First-principles data

We ran DFT (r2SCAN) on HoIn2 in Cmmm (remark: 4f moments left out) and found that its net magnetic moment is 0.0 μB/atom.
When Li2CdGeTe4 in I-42m is calculated with hybrid DFT (HSE06), the net magnetic moment is 0.0 μB/atom.
When cubic Hf₃Ni₃Sb₄ in I4̄3d, no. 220 is calculated with hybrid DFT (HSE06), the net magnetic moment is 0.0 μB/atom.
We ran DFT (r2SCAN) on monoclinic Sc₆Sb₅Te in C2/m, no. 12 and found that its net magnetic moment is 0.0 μB/atom.
When wurtsalt ZnZrN₂ is calculated with r²SCANh, the net magnetic moment is 0.0 μB/atom.
We ran r²SCANh on B1 CaO and found that its net magnetic moment is 0.0 μB/atom.
We ran DFT (r2SCAN) on orthorhombic RbPO₂F₂ in Pnma, no. 62 and found that its net magnetic moment is 0.0 μB/atom.
When monoclinic ordered Zr₀.₂Ti₀.₈C in C2/m, no. 12 is calculated with DFT (r2SCAN), the net magnetic moment is 0.0 μB/atom.
We ran r²SCAN+rVV10 on rutile TiO₂ and found that its net magnetic moment is 0.0 μB/atom.
We ran r²SCAN+rVV10 on Ti2Ge in P-62m and found that its net magnetic moment is 0.0 μB/atom.
When tetragonal Ba₃Mo₂O₇ in I4/mmm, no. 139 is calculated with r²SCAN+U (remark: the magnetic order is undecided), the net magnetic moment is 0.0 μB/atom.
We ran r²SCAN+rVV10 on ZrNi2Zn3 in P6/mmm and found that its net magnetic moment is 0.0 μB/atom.
When VNi2P3 in Pmc21 is calculated with DFT (r2SCAN), the net magnetic moment is 0.0 μB/atom.
When Mg3Fe3(PO4)4 in P1 is calculated with DFT (r2SCAN), the net magnetic moment is 0.0 μB/atom.
When trigonal CsV₂I₆ in P3̄1m, no. 162 is calculated with DFT (r2SCAN) (remark: the magnetic order is undecided), the net magnetic moment is 0.6 μB/atom.
When SmB3O6 in C2/c is calculated with hybrid DFT (HSE06) (remark: 4f moments left out), the net magnetic moment is 0.0 μB/atom.
We ran r²SCAN+U on trigonal MgNi₂F₆ in P3̄1m, no. 162 (remark: the magnetic order is undecided) and found that its net magnetic moment is 0.0 μB/atom.
We ran DFT (r2SCAN) on orthorhombic BaLu₂Te₄ in Pnma, no. 62 and found that its net magnetic moment is 0.0 μB/atom.
When cubic GeSe is calculated with r²SCAN+rVV10, the net magnetic moment is 0.0 μB/atom.
When monoclinic ordered Ta₀.₅Nb₀.₅O₂ in C2/m, no. 12 is calculated with hybrid DFT (HSE06), the net magnetic moment is 0.0 μB/atom.
We ran r²SCAN+rVV10 on La11Cu4In9 in Cmmm and found that its net magnetic moment is 0.0 μB/atom.
We ran DFT (r2SCAN) on trigonal ZrTa₂C₃ in P3̄m1, no. 164 and found that its net magnetic moment is 0.0 μB/atom.
We ran optB86b-vdW on beta-SrNH and found that its net magnetic moment is 0.0 μB/atom.
When BiCoO(AsO4) in P-1 is calculated with r²SCAN+U, the net magnetic moment is 0.0 μB/atom.
We ran DFT (r2SCAN) on MgSiO₃ post-perovskite and found that its net magnetic moment is 0.0 μB/atom.
We ran rev-vdW-DF2 on trigonal Bi₂Te in P3̄m1, no. 164 and found that its net magnetic moment is 0.0 μB/atom.
When orthorhombic KNb₃O₈ in Cmcm, no. 63 is calculated with DFT (r2SCAN), the net magnetic moment is 0.0 μB/atom.
When monoclinic Li₆Au₃Tl in P2₁/m, no. 11 is calculated with DFT (r2SCAN), the net magnetic moment is 0.0 μB/atom.
We ran DFT (r2SCAN) on Na3Pd2O4 in Cmcm and found that its net magnetic moment is 0.0 μB/atom.
When Ca2Ni3Si5 in Ibam is calculated with DFT (r2SCAN), the net magnetic moment is 0.0 μB/atom.
We ran DFT (r2SCAN) on monoclinic ScIrO₄ in P2/c, no. 13 and found that its net magnetic moment is 0.0 μB/atom.
When cubic Sr₄Se₃ in Pm3̄m, no. 221 is calculated with DFT (r2SCAN), the net magnetic moment is 0.0 μB/atom.